Simulation summary

Calculations on ZnBeS2 (#33) with r²SCAN yield a high-frequency dielectric constant ε_∞ (r2SCAN) of 5.23.

With r²SCAN, we obtain for Si2O3S (#46) a high-frequency dielectric constant ε_∞ (r2SCAN) of 2.59.

With r²SCAN, we obtain for barium hexafluorotitanate (BaTiF6) (#166) a high-frequency dielectric constant ε_∞ (r2SCAN) of 2.53.

Calculations on Na2BaMgV2O8 (#164) with r²SCAN yield a high-frequency dielectric constant ε_∞ (r2SCAN) of 3.25.

Calculations on CuTcO4 (#82) with r²SCAN yield a high-frequency dielectric constant ε_∞ (r2SCAN) of 6.78.

Calculations on NaTl2ScF6 (#225) with r²SCAN yield a high-frequency dielectric constant ε_∞ (r2SCAN) of 2.92.

With r²SCAN, we obtain for CsSr2Nb3O10 (P4/mmm) a high-frequency dielectric constant ε_∞ (r2SCAN) of 4.28.

With r²SCAN, we obtain for Cd2Br3 (P-3m1) a high-frequency dielectric constant ε_∞ (r2SCAN) of 4.14.

Calculations on CdI2-type magnesium iodide with r²SCAN yield a high-frequency dielectric constant ε_∞ (r2SCAN) of 3.95.

Calculations on Cu2CdI4 (#121) with r²SCAN yield a high-frequency dielectric constant ε_∞ (r2SCAN) of 5.18.

Calculations on Cs3BrCl2 (#123) with r²SCAN yield a high-frequency dielectric constant ε_∞ (r2SCAN) of 2.83.

With r²SCAN, we obtain for CuKrBr (#129) a high-frequency dielectric constant ε_∞ (r2SCAN) of 3.04.

Calculations on zircon-type hafnium silicate with r²SCAN yield a high-frequency dielectric constant ε_∞ (r2SCAN) of 3.70. When HfSiO4 (phase not stated) is measured, the electronic permittivity is 3.8.

Calculations on Na2SrMgV2O8 (#164) with r²SCAN yield a high-frequency dielectric constant ε_∞ (r2SCAN) of 3.22.

Calculations on silver indium sulfide (AgInS2) (#33) with r²SCAN yield a high-frequency dielectric constant ε_∞ (r2SCAN) of 6.44.

Calculations on NaAlSiO4 (#62) with r²SCAN yield a high-frequency dielectric constant ε_∞ (r2SCAN) of 2.95.

Calculations on CsSrH3 (#221) with r²SCAN yield a high-frequency dielectric constant ε_∞ (r2SCAN) of 3.06.

Calculations on RbBr2F (P4/mmm) with r²SCAN yield a high-frequency dielectric constant ε_∞ (r2SCAN) of 3.32.

Calculations on orthorhombic perovskite calcium hafnate with r²SCAN yield a high-frequency dielectric constant ε_∞ (r2SCAN) of 4.09.

With r²SCAN, we obtain for MgSnI4 (#12) a high-frequency dielectric constant ε_∞ (r2SCAN) of 5.26.

Calculations on BaSbO2Cl (#63) with r²SCAN yield a high-frequency dielectric constant ε_∞ (r2SCAN) of 3.77.

With r²SCAN, we obtain for lithium oxychloride (Li3OCl) (#221) a high-frequency dielectric constant ε_∞ (r2SCAN) of 2.98.

With r²SCAN, we obtain for Li2ZnCl4 (Fd-3m) a high-frequency dielectric constant ε_∞ (r2SCAN) of 2.97.

With r²SCAN, we obtain for defect chalcopyrite HgAl2Se4 a high-frequency dielectric constant ε_∞ (r2SCAN) of 6.44.